{"formula": "HfO2(-111) (monoclinic, hydroxylated, terminal OH 2.3/nm², bridging OH 2.3/nm²)", "case": "tetrakis(dimethylamido)hafnium adsorbed on a full inhibitor layer of (dimethylamino)trimethylsilane (bound by SiMe3(NMe2) + H* → SiC3H9* + C2H7N; 3.1 per nm²), 1.31 nm² cell", "xc": "r²SCAN+rVV10", "shortest distance from the molecule's N to an inhibitor's H [Å]": 2.52, "height of the precursor's Hf above the undisturbed layer's top heavy atom [Å]": 3.0}